According to LAK, rosiaite (lead metaantimonate) ((0001) plane strained biaxially by -3%) has a conduction-band effective mass of 0.39 m_e. At the r²SCAN+D3(BJ) level, InGaSSe [P63mc, No. 186] shows an a of 3.786 angstrom, a cell length c of 16.34 angstrom, a theoretical density of 4.837 g/cc and a mean distance to the closest neighbouring atom of 2.494 angstrom. According to PBEsol, CaMnAs [P4/nmm] (at 4.5 GPa) has a bulk elastic modulus of 96 GPa. According to SCAN, La3Au3AsP2H3 [R3] has a hole conductivity effective mass (directional harmonic mean) of 0.176 m_e. At the r²SCAN level, Zr2Si3Ge [Amm2] (on the lattice of W2Si3Ge) shows a density of states within about 0.2 eV of the Fermi energy of 0.501 states/eV per atom. According to rev-vdW-DF2, NbHgI4 [C2/m, No. 12] has a density of states within about 0.2 eV of the Fermi energy of 0.509 states/eV per atom. According to r²SCAN, MgZnO2 [Pmn21, No. 31] has a total energy with respect to the Pm-ordered phase of 0.409 meV/atom. According to PBEsol, ScGa5B2N8 [P3m1, No. 156] has a conduction-band effective mass of 0.86 m_e.